First-principles data

| Crystal | Symmetry | Case | Method | Frequency below which heat is carried in 100 nm grains (50%) [cm-1] | Frequency below which heat is carried in 100 nm grains (90%) [cm-1] |
|---|---|---|---|---|---|
| Zn3LaN3 | P6_3/mmc | at 300 K | r²SCAN | 99 | 195 |
| Fe2CuSr3O8 | Pmm2 | at 300 K | r²SCAN+U | 199 | 430 |
| Cu3O2F2 | P2_1/c | at 300 K | r²SCAN | 61 | 183 |
| La2N2S | C2/c | at 600 K | r²SCAN | 63 | 303 |
| MgBa4Si2N6 | Fddd | at 300 K | r²SCAN | 131 | 368 |
| aurous cyanide (AuCN) | P6mm | at 300 K | r²SCAN+rVV10 | 136 | 202 |
| MgCrO4 | Cmcm | at 600 K | r²SCAN | 110 | 269 |
| BiCeOS2 | P4/nmm | at 300 K | r²SCAN+rVV10 | 94 | 342 |
| Sr2Fe3O3Se2 | Pbam | at 600 K | r²SCAN | 65 | 235 |
| NiAs-type barium monoxide | - | at 300 K | r²SCAN | 81 | 256 |
| Al4BaO7 | Pnma | at 600 K | r²SCAN | 293 | 615 |
| tetragonal neodymium orthovanadate | - | at 600 K | r²SCAN | 71 | 285 |
| Ti2NiO5 | Cmcm | at 600 K | r²SCAN+U | 96 | 388 |
| SnCr8Cu3S16 | R3m | at 300 K | r²SCAN | 68 | 158 |
| Cu3ZnCr8Se16 | R3m | at 600 K | r²SCAN | 55 | 117 |
| Ba4As2Se | Fd-3m | at 300 K | r²SCAN+rVV10 | 42 | 90 |
| Ag5BS4 | Pmmn | at 300 K | r²SCAN | 37 | 194 |
| Dy2NiMnO6 | P21/c | at 600 K | r²SCAN+U | 73 | 266 |
| SnHg2SiAs4 | I-4 | at 600 K | r²SCAN+rVV10 | 40 | 96 |
| In2SrSe2S2 | Cccm | at 600 K | r²SCAN+rVV10 | 39 | 111 |
| VMgO2 | R-3m | at 300 K | r²SCAN+U | 197 | 378 |
| GaAu2NiO6 | C2/c | at 300 K | r²SCAN+U | 78 | 165 |
| Au2Ba4AsP | P2/m | at 300 K | r²SCAN+rVV10 | 34 | 81 |
| NbSrF7 | P2_1/m | at 300 K | r²SCAN | 72 | 473 |